{"compound": "Mg19Cd5Te23", "space_group": "No. 38", "method": "r2SCAN+rVV10", "density [g/cm³]": 4.20, "cohesive energy [eV/atom]": 2.98}
{"compound": "V5Te4(20-1) surface", "space_group": "No. 12", "system": "slab: large", "method": "RPBE", "adsorption energy of H by RPBE [eV]": 0.51}
{"compound": "Sr2CrWO6", "space_group": "No. 139", "method": "r2SCAN+U", "largest atomic moment [μB]": 2.32, "magnetisation [T]": 0.00, "lead of parallel spins over the best other order [meV per magnetic atom]": -94}
{"compound": "PtSeO3", "space_group": "C2/m", "method": "r2SCAN+rVV10", "computed least direct gap [eV]": 1.69, "computed band gap with spin-orbit coupling [eV]": 1.33}
{"compound": "rock-salt NaF", "space_group": "Fm-3m", "method": "r²SCAN", "density [g/cm³]": 2.91, "energy above competing phases [meV/atom]": -626, "cohesive energy [eV/atom]": 3.94, "measured": "density = 2.79 g/cm³ (293 K), cohesive energy = 3.92 eV per atom (NaCl structure)"}
{"compound": "Ca2Fe2O5 (dicalcium ferrite)", "space_group": "No. 46", "method": "HSE06", "computed band gap [eV]": 3.22}
{"compound": "KMoO3", "space_group": "No. 221", "method": "r2SCAN+rVV10", "density [g/cm³]": 5.09, "energy above competing phases [meV/atom]": -33, "cohesive energy [eV/atom]": 5.39, "states at Fermi level [per eV per atom]": 0.21}
{"compound": "RbTaNb2O8", "space_group": "No. 36", "method": "r2SCAN+rVV10", "net magnetic moment [μB/atom]": 0.00}
{"compound": "Ba5Sn2O9(001) surface", "space_group": "No. 139", "method": "r²SCAN", "ionization energy [eV]": 3.71}
{"compound": "BaSi2S5", "space_group": "No. 167", "method": "r²SCAN", "volume [Å³/atom]": 25.3}
{"compound": "Sr6CrTi5IrV11O48", "space_group": "P1", "method": "r²SCAN", "computed band gap [eV]": 0.95}
{"compound": "LiSr2AgTe2F2", "space_group": "No. 115", "method": "HSE06", "volume [Å³/atom]": 22.5}
{"compound": "Ag15CuCd8Ge8OSe31", "space_group": "No. 1", "method": "HSEsol", "net magnetic moment [μB/atom]": 0.00}
{"compound": "Nb3Ge (triniobium germanide)", "space_group": "No. 86", "system": "(110)-oriented surface", "method": "r²SCAN", "surface energy [J/m2]": 1.89}
{"compound": "Ta2NbTe2", "space_group": "No. 139", "method": "r2SCAN+rVV10", "formation energy [eV/atom]": -0.32}
{"compound": "LiAgBeSiS4", "space_group": "No. 82", "system": "P at the S position", "method": "the study of a defect (r2SCAN, against HSE06's band edges, with one trapped carrier's self-interaction removed)", "defect's formation energy in mid-gap, under the growth that favours it [eV]": 1.46}